Computed values

compound  symmetry  case  theory  remark  result
HCl adsorbed on Cu(100), with half a layer of Cl in fourfold hollows (c(2×2))  -  adsorbed as the whole molecule, 0.99 per square nanometre  vdW-DF2  not checked against measurements  energy of adsorption, negative when adsorption is favorable -0.18 eV
amorphous In-Ga oxide (In:Ga = 3:1)  -  In atom (neighbours O at 2.01, 2.05, 2.10 and 2.18 Å; nearest metal In at 3.25 Å; 2.27 Å from the defect) at an O vacancy (charge +1; the missing O was bonded to 4 In; nearest metals In at 2.2 Å, In at 2.3 Å, In at 2.3 Å, In at 2.4 Å and In at 3.6 Å)  r2SCAN meta-GGA  a learned potential made the glass; it may ionize in a larger cell; this form is never the stable one in HSE06  s-orbital spin population in the atom's PAW sphere 0.015 electrons; α minus β p-electron population in the atom's PAW sphere 0.012 electrons; d-orbital spin population in the atom's PAW sphere 0.007 electrons
Sc at the Σ3 (111)[1-10] symmetric tilt grain boundary in bcc Mo  -  1.45 solute atoms per nm²  r2SCAN meta-GGA  this method missed its lab check  strongest-binding-site segregation energy, relative to the most stable site in bulk Mo (negative if bound) -0.45 eV
β-Si3N4  P63/m  C on N's site next to C on Si's site, charge 0, spin 1/2, on the N site with 3 Si at a mean 1.73 Å, about Cs symmetry, nucleus: N with 1 C at 1.53 Å and 2 Si at 1.77 Å, 2.51 Å from the atom with the most spin, mean of 2 alike  HSE06 hybrid DFT  -  a_iso(¹⁴N) 10.4 MHz; axial part b of the ¹⁴N hyperfine interaction (A∥ = a_iso + 2b) 1.66 MHz; atomic spin population (Voronoi partitioning) 0.028 electrons; s-orbital spin population in the atom's PAW sphere 0.004 electrons; net p-electron spin within the atom's projector augmented-wave sphere 0.019 electrons